double perovskite MgNd<sub>2</sub>TiO<sub>6</sub>
functional: MS0
highest spin magnetic moment among all atomic sites: 2.532 μ_B

TaNbMo2S8 in Pmm2, neutral S interstitial, 24-atom cell
functional: rVV10
maximum host-atom displacement: 1.779 Å

YWN<sub>3</sub> in Cmcm, No. 63, neutral tungsten vacancy defect, supercell size: 30 atoms, reference: pure elements
functional: PBEsol
E<sub>form</sub>: 12.69 eV

CaPt<sub>2</sub>AlGe in P4/nmm, No. 129
functional: r2SCAN
a-axis lattice constant: 4.176 Å
c-axis length: 10.65 Å
D<sub>calc</sub>: 9.471 g/cm^3
average nearest-neighbor distance: 2.641 Å
minimum atomic pair distance r<sub>min</sub>: 2.481 Å

BaMg<sub>2</sub>FeH<sub>8</sub> in P-3m1, No. 164, (10-10) surface plane, slab thickness = 7.8 Å
functional: HSE06
separation of the film's two opposite outermost atomic planes: 6.681 Å
minimum atomic pair distance r<sub>min</sub>: 1.573 Å

Ba<sub>4</sub>PBiO in I4mm, No. 107, (100) surface plane, slab thickness = 7.7 Å
functional: r2SCAN
work function Φ: 2.53 eV

ScGe<sub>2</sub> in Cmcm, No. 63, (001) surface plane, slab thickness = 5.7 Å
functional: r2SCAN
electronic density of states near the Fermi level (within about 0.2 eV): 0.519 states/eV per atom

CdSn3Se4 in R-3m, (10-10) surface, 6.0 Å film
functional: HISS
calculated smallest direct gap: 0.549 eV

CsAcSSe in R3m, (11-20) surface, 6.7 Å film
functional: TASK
remark: doubtful
calculated band-gap energy: 3.49 eV

LaY2In9 in P4/mmm, Pb substituting for In (site 3 of 4), 1 in 18
functional: PET-MAD-S 1.6 (machine-learned potential)
ΔE<sub>sub</sub>: 0.25 eV

TiPdNiAu in I-4m2, (100) surface, 7.7 Å film
functional: optB86b-vdW
remark: doubtful: it includes the strain energy of another functional's geometry
surface energy per unit area: 2.23 J m⁻²

LiYCu<sub>2</sub>P<sub>2</sub> in P-3m1, No. 164, (10-10) surface plane, slab thickness = 6.8 Å
functional: PET-OMAD-S (machine-learned potential)
surface energy per unit area: 1.63 J m⁻²

Ag2CuAl in P4mm, (110) surface, 6.4 Å film
functional: HSE06
electronic density of states near the Fermi level (within about 0.2 eV): 0.321 states/eV per atom

Cs<sub>2</sub>Y<sub>2</sub>S<sub>3</sub>Te in P3m1, No. 156, neutral cesium interstitial, supercell size: 32 atoms, reference: pure elements
functional: LDA
remark: doubtful: it includes the strain energy of another functional's geometry
E<sub>form</sub>: 1.83 eV

Rb<sub>2</sub>NbSeCl<sub>5</sub> in I4mm, No. 107, molybdenum dopant on a niobium site, 1 of 4 replaced
functional: r2SCAN
a-axis lattice constant: 7.181 Å
c-axis length: 10.12 Å
avg. dopant–NN distance (6 neighbors): 2.410 Å
relative change in volume per atom: -0.776 %

ScAuO<sub>3</sub> in Cmmm, No. 65, neutral lithium interstitial, 30-atom supercell
functional: AM05
calculated energy of the lowest unoccupied state relative to the highest occupied state: 0.142 eV